FeAs (iron arsenide), (001) slab, ≈9 Å thick, As → P substitution at the outermost As sites
functional: HISS
magnetic moment per atom: 1.13 Bohr magnetons per atom

Rh₈W, (110) slab, roughly 11 Å in thickness, a {100} face of the cubic parent, outermost rhodium substituted with cobalt
functional: DFT (PBEsol)
magnetic moment per atom: 0.60 Bohr magnetons per atom

CoCu₂Ni₃ in No. 99, (110) facet, 3.5 Å thin film
functional: LDA+SOC
magnetic moment per atom: 0.59 Bohr magnetons per atom

CsTe₅TiU in No. 51
functional: PBEsol+SOC
magnetic moment per atom: 0.17 Bohr magnetons per atom